Computed values

1. H:Si(001)-2×1, band of the twist of GeH2 bonded to two Si (mixed with the wag of GeH2 bonded to two Si; one mode per cell) at the reacting site before the step H* + H* → H2(g) (with one atom from each of two neighbouring top atoms that aren't dimerised (SiH-H and GeH-H); each site atom also has an outer H), supercell cross-section 2.4 nm²: DFT (PBEsol) (remark: not checked against measurements) infrared intensity (per cell, field normal to the surface) 0.0 km/mol
2. amorphous SiO2 slab bearing 4.1 OH per square nanometer of surface, band of the Si-O stretch of OH bonded to Si (mixed with the bend of OH bonded to Si; motion of the slab's own bonds; one mode per cell) at the reacting site after the step O-H* + SiCl4 → O-SiCl3* + HCl, supercell cross-section 1.5 nm²: DFT (PBEsol) (remark: not checked against measurements; one small patch, and a learned potential made the glass; the product may have lower forms) infrared intensity (per cell, field normal to the surface) 55 km/mol